We ran r2SCAN with HSE06 band edges on interstitial Co in Si2CN4 (Aea2) (in the growth that favours it most, with chemical potentials relative to the elements of 0 eV for Co) (remark: a lower state may be missing; not checked against measurements) and found that its E_form at the VBM (q = +1) is -0.44 eV, its E_form at the VBM (q = 0) is 2.64 eV, its E_form at the VBM (q = -1) is 6.55 eV, its E_form at the VBM (q = -2) is 10.59 eV and its E_form (E_F at midgap) is 2.44 eV.
We ran HSE06 hybrid DFT on an argon interstitial defect (Ar_i) in hafnon (HfSiO4) (Δμ_i = 0 for all elements, relative to the elemental phases) (remark: a lower state may be missing; the guest may have taken a host atom's site; not checked against measurements) and found that its E_form at the VBM (q = +2) is 4.68 eV.
We ran r2SCAN+rVV10 with HSE06 band edges on a nitrogen interstitial defect (N_i) in ordered AlSb0.75As0.25 (#215) (ordered alloy, at the chemical-potential limit that minimizes the defect formation energy, μ_N = -2.87 eV referenced to the element) (remark: a lower state may be missing; the defect may not keep this charge in a larger cell; not checked against measurements) and found that its E_form at the VBM (q = +2) is 4.48 eV.
We ran r2SCAN with HSE06 band edges on bromine substituting for phosphorus (Br_P) in ordered In0.5Al0.5P (#115) (at the chemical-potential limit giving the lowest formation energy, Δμ(Br) = -1.55 eV, Δμ(P) = -0.76 eV (elemental references)) (remark: not checked against measurements) and found that its E_form at the VBM (q = +2) is -0.33 eV, its E_form at the VBM (q = 0) is 2.76 eV and its E_form (E_F at midgap) is 1.94 eV.